Computed values

When Ga2 Mn1 S2 Se2 (P1, no. 1) is calculated with HSE06, the calculated band gap is 2.81 eV.

We ran HSE06 on Hf1 Ir1 (P4/mmm, no. 123) (lattice fixed to that of NbIr) and found that its calculated band gap is 0.00 eV.

When C10H8BI2N2 (P-1, no. 2) is calculated with BEEF-vdW, the calculated band gap is 0.00 eV.

We ran v2-sregTM on Bi2 S2 Se1 (R3m, no. 160) and found that its calculated band gap is 0.61 eV.

When Mg1 Zn8 (I4/mmm, no. 139) is calculated with HSE06, the calculated band gap is 0.00 eV.

We ran PBEsol on Ag2 Hg1 S2 Se2 Sn1 (C2, no. 5) and found that its calculated band gap is 0.00 eV.

When Hf2 Pt1 V1 (P4/mmm, no. 123) is calculated with BEEF-vdW, the calculated band gap is 0.00 eV.

When a sheet of GaB3N2P2 (+1% uniaxial strain in its plane, at right angles to a shortest lattice vector) is calculated with GW (G0W0 from r2SCAN), the calculated band gap is 3.29 eV.

When C3H12AlN (R3m) (on the lattice of C3H12GaN) is calculated with LDA+SOC, the calculated band gap is 4.96 eV.

We ran LDA on C3H5N9 (P-1, no. 2) ((001) in-plane biaxial strain of -1.5%) and found that its calculated band gap is 3.25 eV.

We ran PBEsol on Ag4 Ba2 In1 Si3 (P-4m2, no. 115) and found that its calculated band gap is 0.00 eV.

We ran PBE0 on Co1 K1 O2 (R-3m, no. 166) and found that its calculated band gap is 4.77 eV.